Simulation summary

crystal	symmetry	system	functional	result
K6Ta4O13	P4/mmm	-	a calculation of effective masses (r2SCAN on HSE06's structure, without spin-orbit coupling)	DOS effective mass of electrons mde 1.23 m₀; m*_DOS,h 2.74 m₀; average effective mass of holes 2.15 m₀; minimum energy separation to the next conduction band for states near the CBM 2.00 eV; minimum directional electron effective mass 0.89 m₀; maximum directional electron effective mass 17.18 m₀
RbK2AuO	I2_12_12_1	-	r²SCAN	mean atomic volume 30.1 Å^3/atom
Pd2ZnSi	P2_1	(1 0 -2) facet, slab: large	the study of adsorption in BEEF-vdW (on RPBE's structures)	σ_BEEF-vdW(ΔE_ads(H)) 0.10 eV; BEEF-vdW ensemble spread in ΔE_ads(CO) 0.12 eV; BEEF-vdW ensemble spread of the difference between the H* and CO* binding energies 0.07 eV
MgAl3SnN5	P2_1	(1 0 0) facet	r²SCAN	valence band maximum below the vacuum level 5.37 eV
thorium ditelluride (ThTe2)	Pnma	-	r2SCAN+rVV10	mean atomic volume 31.5 Å^3/atom
Ca2HgSn3As2Se2	P-3m1	-	HSE06	calculated direct band gap 0.56 eV
Hf4TeO10	P-1	-	HSE06	calculated band gap 4.45 eV
BaSr3HfTiO8	Amm2	-	r²SCAN	mean atomic volume 14.8 Å^3/atom